- NiClI (space group R3m), nanosheet, 3 monolayers: MS2 (remark: doubtful) work function 4.1 eV